Calculated properties

Formula, Symmetry, System, measured, Method, Remark, Result
trigonal AsI3, P-31m, "nanosheet, 3-layer-thick film", "bulk AsI3 (R-3): band gap = 2.31 eV (90 K, indirect, optical absorption)", HSE06+D3(BJ), -, calculated electronic band gap 2.65 eV
SnBiSbS4, -, "neutral S monovacancy (next to 3 Bi) in a sheet, 28-atom supercell", -, DFT (LDA), doubtful, IP 5.52 eV
Ruddlesden-Popper Ba2PbO4, I4/mmm, "(001) surface, 6.6 Å film", -, HSE06@PBE, "doubtful: the step to a band edge, which was taken from another method's bands, may not hold here", IP 4.70 eV
2H-WTe2, -, "nanosheet, 4-layer-thick film", -, DFT (r2SCAN), -, calculated E_g^dir 1.118 eV
hexagonal CdS(10-10) surface, P6_3/mmc, 13.2 Å thin film, CdS (P63mc): electron affinity = 4.5 eV (n-type), DFT (r2SCAN), -, EA 5.02 eV
NaCl-type CsI(001) surface, -, 11.5 Å thin film, -, PET-OMat-S (machine-learned potential), -, specific surface energy 0.06 J/m²
orthorhombic GeSe, -, "nanosheet, 2-layer-thick film", -, rev-vdW-DF2, -, mean nearest-neighbor separation 2.553 Å; thickness excluding van der Waals radii 8.121 Å; average spacing between neighboring layers 5.546 Å
orthorhombic ordered W0.5Mo0.5(010) surface, Imma, 8.9 Å thin film, -, EAM (force field), -, specific surface energy 2.37 J/m²
orthorhombic Hf2GeN2O3, Cmc2_1, -, -, MACE-MPA-0+D3(BJ) (machine-learned potential), -, ΔH_f -2.19 eV atom⁻¹
WMoS3Te, P3m1, "In substituting for W, 1 in 4", -, r2SCAN+D3(BJ), -, "lattice parameter along the a axis 3.338 Å; unit-cell parameter c 12.56 Å; doped-site bond distance d_avg, averaged over the 6 nearest neighbours 2.568 Å; change in cell volume per atom 3.412 %"
cubic HfPdAl(110) surface, F-43m, 8.7 Å thin film, -, DFT (PBEsol), -, work function Φ 3.97 eV
cubic MnTe(110) surface, Fm-3m, 3.9 Å thin film, -, DFT (PBEsol), not the ground state, mean nearest-neighbor separation 2.670 Å; film thickness measured between the outermost atomic centers 2.567 Å; closest atom–atom distance 2.670 Å